At the r2SCAN meta-GGA level, an iron dopant on a magnesium site in Cu2MgO3 in No. 59 (1 of 8 replaced) shows a spin polarization around the Fermi energy of -25.57 %, a total magnetic moment per cell of 1.962 Bohr magnetons and a largest local magnetic moment (spin contribution) of 3.946 Bohr magnetons.

At the SOGGA11 level, a neutral missing manganese atom in Ni5Fe3Mn2 in No. 10 (30-atom simulation cell) (remark: doubtful) shows a spin polarization around the Fermi energy of -1.11 %, a total magnetic moment per cell of 31.49 Bohr magnetons and a largest local magnetic moment (spin contribution) of 2.730 Bohr magnetons.

According to r2SCAN meta-GGA, a neutral vanadium-on-zirconium antisite (site 2 of 2) in VZr4Hf3N8 in No. 166 (32-atom simulation cell) has a spin polarization around the Fermi energy of -8.74 % and a largest local magnetic moment (spin contribution) of 2.055 Bohr magnetons.

At the HSE06 hybrid DFT level, a (010)-oriented film of NiPt5 (approx. thickness 12 Å, Cu instead of the outermost Pt) shows a spin polarization around the Fermi energy of -1.72 % and a largest local magnetic moment (spin contribution) of 1.427 Bohr magnetons.

According to BEEF-vdW, the CrNb2Ta2N5(110) surface in No. 107 (6.5 Å thick layer) (remark: not the ground state) has a spin polarization around the Fermi energy of 1.66 % and a largest local magnetic moment (spin contribution) of 3.115 Bohr magnetons.

According to GAM, a manganese dopant on a copper site (site 1 of 3) in Sn6Cu5Co in No. 148 (1 of 20 replaced) (remark: doubtful) has a spin polarization around the Fermi energy of -2.63 % and a total magnetic moment per cell of 3.774 Bohr magnetons.

At the HSEsol level, the Ni2Pd3Fe3Mn2(110) surface in No. 99 (5.7 Å thick layer) (remark: not the ground state; doubtful) shows a spin polarization around the Fermi energy of 1.77 %.

At the DFT (PBEsol) level, the CrAgTe2(11-20) surface in No. 166 (3.9 Å thick layer) shows a spin polarization around the Fermi energy of 100 % and a largest local magnetic moment (spin contribution) of 3.097 Bohr magnetons.